Calculated properties

Compound & Space group & Method & Result \\
\hline
Ca4Al6O13 & I-43m & PBEsol, with faces that a learned potential relaxed and DFT didn't & nanoparticle formation energy ΔE$_f$ at a size of 5 nm, using slab models relaxed only with a machine-learned interatomic potential -2.879 eV per atom \\
Mo$_2$Be$_2$Mg$_3$N$_6$ & No. 164 & the study of doping limits (r2SCAN, against HSE06's band edges) & p-type Fermi-level pinning energy above the valence-band maximum -2.10 eV; CBM energy minus n-type Fermi-level pinning energy -0.22 eV \\